| formula | space group | system | functional | minimum Ge–Ge separation [Å] |
|---|---|---|---|---|
| Ga8GeAs7 | Fmm2 | closely spaced impurity pair | PBEsol | 3.888 |